First-principles data

wurtzite GaN, Hᵢ, charge state +1 / HSE06 / d(H–N) to the closest N atom: 1.01 Å / d(H–Ga) to the closest Ga atom: 1.93 Å / H–Ga distance (2nd to 4th nearest Ga atoms): 2.39 Å
BN (F-43m), interstitial H, neutral, 1 unpaired electron / HSE06 (remark: from a small supercell, whose images affect the defect strongly) / H–N distance (2nd to 4th nearest N atoms): 2.05 Å / radial force constant k_r between H and each of the 2nd to 4th closest neighbouring N atoms: 3.0 eV/Å²